According to HISS, a (10-10) slab of GdNiAl [P-62m] (11.8 Å film) has a work function of 2.93 eV. At the v2-sregTM level, a (110) slab of CaZrIr2 [P4/mmm] (6.8 Å film) shows a work function of 3.86 eV. According to HSE06 hybrid DFT, a (110) slab of Y2ZrAs3 [I4/mmm] (8.4 Å film) has an average DOS within approximately ±0.2 eV of the Fermi level of 0.233 states/eV per atom. According to HSE06+D3(BJ), YInSe3 [P3m1] has a me* of 0.19 m_0. At the HSE06 hybrid DFT level, the (11-20) surface of MgLaPd2 [R-3m] (9.0 Å film) shows a computed bandgap energy of 0.00 eV. At the DFT (PBEsol) level, Ge substituting for Ga (8-fold site) in Au8Ga3Sn2 [C2/m] (1 in 6) shows a substitutional energy of 0.48 eV. At the r2SCAN+rVV10 level, Hf2Ni3 [Cmce] shows a volume per atom of 14.7 Å^3/atom. At the r2SCAN meta-GGA level, a Rh dopant on a Nb site in cubic BaNbO3 (1 in 7) shows an average DOS within approximately ±0.4 eV of the Fermi level of 0.329 states/eV per atom. At the PBEsol+DMFT level, Zr2Ti2Al3 [Cmmm] shows a largest lasting magnetic moment of any d shell in the paramagnetic regime of 0.227 μ_B, a largest unscreened (instantaneous) d-shell local moment of 1.643 μ_B and a quasiparticle mass renormalisation of 1.161. According to HSE06 hybrid DFT, the (100) surface of TlGaSe2 [I4/mcm] (15.9 Å film) has a CBM depth below vacuum of 4.97 eV. At the r2SCAN+SOC level, a (010) slab of CdHg4ZnS6 [Cm] (12.2 Å film) shows a computed direct band gap of 1.085 eV. According to BEEF-vdW, a neutral vacancy on the Sc sublattice in ScHfZr2N4 [P2/m] (32-atom cell) has an average DOS within approximately ±0.4 eV of the Fermi level of 0.260 states/eV per atom. According to r2SCAN+D3(BJ), a sheet of NbSnSe4 [C2/m] (1 layer) has a formation enthalpy of -0.55 eV/atom. At the WC level, neutral Al on the Ga site in PtGaAl4 [Fddd] (24-atom cell, from the pure elements) (remark: doubtful: it includes the strain energy of another functional's geometry) shows an E_form of 0.64 eV. At the r2SCAN meta-GGA level, a (110) slab of Sc2RuCo [P4/mmm] (4.4 Å film) shows a magnetization M of 0.34 μB/atom. According to r2SCAN meta-GGA, a (110) film of Sc2ZnGa (about 9 Å thick, with In for the outermost Ga) has a work function of 3.86 eV. According to rVV10, a neutral W-on-Se antisite (site 3 of 4) in Nb2WMoSe8 [P-6m2] (36-atom cell, from the pure elements) has an E_form of 4.46 eV. According to mBEEF, a (10-11) slab of Ag4In [R-3m] (7.7 Å film) (remark: doubtful: it includes the strain energy of another functional's geometry) has a specific surface energy of 0.49 J m⁻². At the r2SCAN meta-GGA level, a neutral vacancy on the Zr sublattice (site 1 of 3) in Zr2S3 [C2/m] (30-atom cell) shows an average DOS within approximately ±0.4 eV of the Fermi level of 0.360 states/eV per atom. At the GAM level, a Co dopant on a Ni site in normal spinel NiAl2O4 (12.5% Co) shows a spin polarization ratio near the Fermi energy of -100 %, a total magnetic moment per cell of 17 μ_B and a largest local spin magnetic moment μ_spin of 2.601 μ_B. At the BEEF-vdW level, a neutral vacancy on the La sublattice (next to 1 Ni and 6 Pt) in La4Pt3Ni [Pmm2] (32-atom cell, from the pure elements) (remark: doubtful: it includes the strain energy of another functional's geometry) shows an E_form of 2.75 eV. At the HSE03 level, neutral O in an interstitial position in LaRu [P6_3/mmc] (32-atom cell) (remark: doubtful) shows an average DOS within approximately ±0.4 eV of the Fermi level of 0.401 states/eV per atom. According to r2SCAN meta-GGA, Bi substituting for Mo in wolframite-type NiMoO4 [P2/c] (1 in 8) (remark: not the ground state) has a unit-cell edge length a of 4.574 Å, a cell length b of 5.664 Å, a unit-cell parameter c of 4.900 Å, a mean distance between the dopant and its 6 nearest neighbours of 2.108 Å and an atomic volume change ΔΩ/Ω0 of 0.889 %. At the MACE-MPA-0 (machine-learned potential) level, a neutral P interstitial in ordered Ga0.375Al0.625P [Amm2] (32-atom cell, from the pure elements) shows an E_form of 2.83 eV.